When the gas-phase dissociative electron attachment e⁻ + SnMe3(iPr) → SnMe2(iPr) + CH3⁻ is calculated with r2SCAN-D4//ωB97X-D3(BJ) (remark: not checked against measurements), the thermochemical onset at 0 K is 2.80 eV.
We ran B2GP-PLYP-D3(BJ)//ωB97X-D3(BJ) on the gas-phase dissociative electron attachment e⁻ + MgCp(SMe) → MgCp + SMe⁻ (remark: not checked against measurements) and found that its thermochemical onset at 0 K is 1.50 eV.